Simulation summary

formula & system & method & mean Bader charge of Ta [e] & mean Bader charge of Hf [e] & mean Bader charge of Zr [e] & mean Bader charge of Ba [e] & mean Bader charge of O [e] \\
\hline
antipolar Pbca-Hf₀.₅Zr₀.₅O₂ with 3.12% of the host cations replaced by barium and 6.25% by tantalum & relaxed lattice parameters and positions (zero stress), one Zr₁₅Hf₁₄Ta₂BaO₆₄ SQS, no configurational averaging & r2SCAN+rVV10 & 3.03 & 2.73 & 2.69 & 1.54 & -1.34 \\